Q: What does HSE06 on r2SCAN geometries give for a Ga atom (bonded to 5 O at 1.87 to 2.07 Å) in amorphous mixed oxide of indium, gallium and zinc in the atomic proportions 1:3:2 (defect-free, melt-quenched sample 8) (remark: such values missed their lab check; a learned potential made the glass)?
A: The ⁷¹Ga quadrupole coupling constant (C_Q) is 11.8 MHz.

Q: What does r2SCAN give for a Ga atom (bonded to 5 O at 1.88 to 2.05 Å) in amorphous oxide of Ga and Zn in the atomic ratio 5:1 (defect-free, melt-quenched sample 7) (remark: such values missed their lab check; a learned potential made the glass)?
A: The ⁷¹Ga quadrupole coupling constant (C_Q) is 18.8 MHz and the asymmetry η$_{Q}$ of the quadrupole coupling tensor is 0.84.

Q: What does HSE06 on r2SCAN geometries give for a Ga atom (neighbours O at 1.81, 1.83, 1.83 and 1.85 Å; nearest metal Ga at 2.99 Å; 2.44 Å from the defect) at interstitial H (charge +1; as a hydroxyl; nearest metals Ga at 2.4 Å, In at 2.6 Å, In at 2.7 Å, In at 3.0 Å and Ga at 3.1 Å) in amorphous oxide of In and Ga in the atomic ratio 1:2 (remark: such values missed their lab check; a learned potential made the glass)?
A: The ⁷¹Ga quadrupole coupling constant (C_Q) is -15.3 MHz and the asymmetry η$_{Q}$ of the quadrupole coupling tensor is 0.51.

Q: What does r2SCAN give for a Ga atom (bonded to 5 O at 1.84 to 2.01 Å) in amorphous oxide of In and Ga in the atomic ratio 1:1 (defect-free, melt-quenched sample 6) (remark: such values missed their lab check; a learned potential made the glass; the sign means little, as η is near 1)?
A: The ⁷¹Ga quadrupole coupling constant (C_Q) is -14.1 MHz and the asymmetry η$_{Q}$ of the quadrupole coupling tensor is 0.91.

Task: estimate the r2SCAN result for a Ga atom (bonded to 4 O; 3.24 Å from the defect) at an O vacancy (charge +2; the missing O was bonded to 4 Zn; nearest metals Zn at 2.1 Å, Zn at 2.4 Å, Zn at 2.6 Å, Zn at 3.0 Å and Ga at 3.2 Å) in amorphous Ga-Zn oxide (Ga:Zn = 1:5) (remark: such values missed their lab check; a learned potential made the glass; includes a lasting rearrangement of the glass).
Answer: ⁷¹Ga quadrupole coupling constant (C_Q) -19.2 MHz and asymmetry η$_{Q}$ of the quadrupole coupling tensor 0.72

Task: estimate the HSE06 on r2SCAN geometries result for a Ga atom (with a share of the trapped electrons; neighbours O at 1.91, 1.92 and 1.95 Å; nearest metal In at 2.82 Å; 2.52 Å from the defect) at an O vacancy holding one H (charge -1; as H on metal; the missing O was bonded to 2 In, 1 Ga and 1 Zn; nearest metals Zn at 2.0 Å, In at 2.2 Å, In at 2.3 Å, Ga at 2.5 Å and Ga at 3.3 Å) in amorphous mixed oxide of indium, gallium and zinc in the atomic proportions 4:1:1 (remark: such values missed their lab check; a learned potential made the glass; it may ionize in a larger cell; metals trap two of the electrons, and in HSE06 such forms are almost never as stable as charge +1; the sign means little, as η is near 1).
Answer: ⁷¹Ga quadrupole coupling constant (C_Q) 13.9 MHz and asymmetry η$_{Q}$ of the quadrupole coupling tensor 0.86

Task: estimate the LAK on r2SCAN geometries result for a Ga atom (bonded to 5 O; 3.73 Å from the defect) at an O vacancy holding two H (charge 0; as two H on metals; the missing O was bonded to 3 In and 1 Ga; nearest metals Ga at 2.1 Å, In at 2.2 Å, In at 2.2 Å, In at 2.3 Å and In at 3.6 Å) in amorphous In-Ga oxide (In:Ga = 3:1) (remark: such values missed their lab check; a learned potential made the glass).
Answer: ⁷¹Ga quadrupole coupling constant (C_Q) -13.4 MHz

Q: What does LAK on r2SCAN geometries give for a Ga atom (bonded to 5 O; to 6 O without the defect; 2.20 Å from the defect) at an O vacancy (charge 0; the missing O was bonded to 2 In and 2 Ga; nearest metals Ga at 1.6 Å, In at 2.0 Å, In at 2.2 Å, Ga at 2.2 Å and Zn at 3.5 Å) in amorphous mixed oxide of indium, gallium and zinc in the atomic proportions 2:3:1 (remark: such values missed their lab check; a learned potential made the glass)?
A: The ⁷¹Ga quadrupole coupling constant (C_Q) is 18.0 MHz.